Within GGA-PBE, monoclinic AlZn (Cm) (+0.5% biaxial strain in the (001) plane) is found to have a lattice constant a of 9.423 Å, a lattice constant b of 2.847 Å, a lattice constant c of 7.945 Å, a density of 4.808 g/cm³, a mean distance to the nearest neighbour of 2.787 Å and a shortest distance from Zn to its first shell of neighbours of 2.780 Å.
An isolated sheet of MoSe4W was studied in GGA-PBEsol, where its lattice constant a equals 3.271 Å, its lattice constant b equals 5.667 Å, its mean distance to the nearest neighbour equals 2.520 Å and its height between the outermost atoms equals 3.339 Å.
W3MoSe6Te2 (P3m1) was studied in PBE+D3(BJ), where its lattice constant a equals 3.334 Å, its lattice constant c equals 26.05 Å, its density equals 9.116 g/cm³ and its mean distance to the nearest neighbour equals 2.569 Å.
trigonal Al2NP (P3m1) (-2% biaxial strain in the (0001) plane) was studied in r²SCAN, where its lattice constant a equals 3.394 Å, its lattice constant c equals 5.808 Å, its density equals 2.836 g/cm³, its mean distance to the nearest neighbour equals 2.010 Å, its shortest distance from N to its first shell of neighbours equals 1.894 Å and its longest distance from N to its first shell of neighbours equals 2.025 Å.